- tetragonal Ti<sub>8</sub>Cd [I4/mmm]: DFT-r2SCAN density 5.170 g/cm³, mean distance to the nearest neighbour 2.840 Å, lattice constant a 8.873 Å, lattice constant c 4.042 Å, mean distance from the Cd site to its 12 nearest neighbours 2.979 Å
- hexagonal ZrTe (zirconium monotelluride) [P6<sub>3</sub>mc]: DFT-r2SCAN density 6.312 g/cm³, mean distance to the nearest neighbour 2.858 Å, lattice constant a 3.747 Å, lattice constant c 9.466 Å, shortest distance from Zr to another atom 2.858 Å
- orthorhombic NbIr<sub>2</sub>Ru [Cmcm]: DFT-PBEsol density 16.57 g/cm³, mean distance to the nearest neighbour 2.706 Å, lattice constant a 5.486 Å, lattice constant b 9.567 Å, lattice constant c 4.419 Å, mean distance from the Ru site to its 12 nearest neighbours 2.732 Å
- tetragonal LaPb [I4<sub>1</sub>/amd]: DFT-PBEsol density 9.405 g/cm³, mean distance to the nearest neighbour 3.328 Å, lattice constant a 4.706 Å, lattice constant c 11.04 Å, mean distance from the La site to its 12 nearest neighbours 3.527 Å
- rhombohedral Pb<sub>2</sub>SnZn<sub>2</sub>Te<sub>5</sub> [R3m]: DFT-PBEsol density 7.640 g/cm³, mean distance to the nearest neighbour 3.011 Å, lattice constant a 4.280 Å, lattice constant c 53.50 Å, mean distance from the Zn site to its 6 nearest neighbours 2.902 Å
- cesium hexachlorocerate(IV) [No. 225]: DFT-PBEsol density 3.490 g/cm³, mean distance to the nearest neighbour 2.854 Å, lattice constant a 10.56 Å, mean distance from the Ce site to its 6 nearest neighbours 2.602 Å
- tetragonal PtCuO<sub>4</sub> [I4<sub>1</sub>md]: DFT-PBEsol density 8.767 g/cm³, mean distance to the nearest neighbour 1.920 Å, lattice constant a 6.268 Å, lattice constant c 6.222 Å, mean distance from the Pt site to its 6 nearest neighbours 1.957 Å
- B3 magnesium selenide, -3% (001) biaxial strain: DFT-HSE06 density 3.341 g/cm³, mean distance to the nearest neighbour 2.557 Å, shortest distance from Se to its first shell of neighbours 2.557 Å, longest distance from Se to its first shell of neighbours 2.557 Å, strain normal to the (001) plane 3.889 %; vs observed: unstrained MgSe (rock salt, Fm-3m): density = 4.2 g/cm³
- AlGa3TeSeS2 [P1], P1 order with 0% unlike pairs: HSE06+D3 density 4.200 g/cm³, mean distance to the nearest neighbour 2.414 Å, lattice constant a 7.486 Å, lattice constant b 7.486 Å, lattice constant c 8.529 Å
- V4AuAlSi2 [P-6m2]: DFT-r2SCAN density 6.552 g/cm³, mean distance to the nearest neighbour 2.432 Å, lattice constant a 3.272 Å, lattice constant c 13.22 Å, mean distance from the Si site to its 6 nearest neighbours 2.350 Å
- tetragonal Cr<sub>2</sub>Au<sub>3</sub>Cu [P4/mmm]: DFT-PBEsol (remark: not the ground state) density 13.73 g/cm³, mean distance to the nearest neighbour 2.696 Å, lattice constant a 3.174 Å, lattice constant c 9.099 Å, mean distance from the Au site to its 12 nearest neighbours 2.841 Å
- CuCd2InSe4 [I-42m]: DFT-PBEsol density 5.707 g/cm³, mean distance to the nearest neighbour 2.489 Å, lattice constant a 5.914 Å, lattice constant c 11.97 Å, mean distance from the Cu site to its 4 nearest neighbours 2.403 Å
- monoclinic KHSe [Cc]: DFT-PBEsol density 1.934 g/cm³, mean distance to the nearest neighbour 2.082 Å, lattice constant a 6.904 Å, lattice constant b 6.800 Å, lattice constant c 8.759 Å, β of the conventional cell 95.89 °
- SrCd2Hg6 [Immm]: DFT-PBEsol density 11.34 g/cm³, mean distance to the nearest neighbour 2.917 Å, mean distance from the Cd site to its 10 nearest neighbours 3.156 Å
- cubic Mo<sub>4</sub>CoRh [F-43m]: DFT-r2SCAN density 9.761 g/cm³, mean distance to the nearest neighbour 2.672 Å, lattice constant a 7.187 Å, mean distance from the Mo site to its 6 nearest neighbours 2.541 Å
- orthorhombic Hf<sub>4</sub>TiAl<sub>3</sub> [Fmmm]: DFT-r2SCAN density 9.275 g/cm³, mean distance to the nearest neighbour 2.925 Å, lattice constant a 6.156 Å, lattice constant b 7.929 Å, lattice constant c 12.36 Å, mean distance from the Hf site to its 12 nearest neighbours 2.993 Å
- PbSnMgTe3 [C2/c], C2 order with 71% unlike pairs: DFT-HSE06 density 6.541 g/cm³, mean distance to the nearest neighbour 3.047 Å
- trigonal W<sub>2</sub>SnTe<sub>4</sub>Se<sub>2</sub> [P3m1]: r2SCAN+rVV10 density 8.027 g/cm³, mean distance to the nearest neighbour 2.727 Å, lattice constant a 3.617 Å, lattice constant c 21.09 Å, mean distance from the Sn site to its 6 nearest neighbours 2.709 Å
- Pd7AgCuSn3 [Imm2]: DFT-r2SCAN density 10.96 g/cm³, mean distance to the nearest neighbour 2.759 Å, lattice constant a 4.105 Å, lattice constant b 4.137 Å, lattice constant c 22.70 Å, mean distance from the Pd site to its first shell of neighbours 2.947 Å
- tetragonal SeO<sub>2</sub>Br<sub>2</sub> [P4/mmm]: DFT-r2SCAN density 4.232 g/cm³, mean distance to the nearest neighbour 2.108 Å, lattice constant a 3.682 Å, lattice constant c 7.837 Å, mean distance from the Se site to its 4 nearest neighbours 1.841 Å
- orthorhombic Y<sub>3</sub>NbO<sub>7</sub> [Pnma]: DFT-r2SCAN density 5.380 g/cm³, mean distance to the nearest neighbour 2.089 Å, lattice constant a 7.391 Å, lattice constant b 10.53 Å, lattice constant c 7.481 Å, mean distance from the Y site to its first shell of neighbours 2.343 Å
- C10H6Ga2F4N4 [C2/m]: HSE06+D3 density 2.074 g/cm³, mean distance to the nearest neighbour 1.308 Å, lattice constant a 11.11 Å, lattice constant b 9.603 Å, lattice constant c 6.026 Å, β of the conventional cell 97.84 °
- InBiSSe2 [P3m1]: r2SCAN+rVV10 density 6.470 g/cm³, mean distance to the nearest neighbour 2.760 Å, lattice constant a 3.996 Å, lattice constant c 9.535 Å, mean distance from the Bi site to its 6 nearest neighbours 2.903 Å
- KTi2PbO6 [C2/c, No. 15]: DFT-r2SCAN density 4.591 g/cm³, mean distance to the nearest neighbour 1.953 Å, lattice constant a 10.70 Å, lattice constant b 10.11 Å, lattice constant c 6.118 Å, β of the conventional cell 106.7 °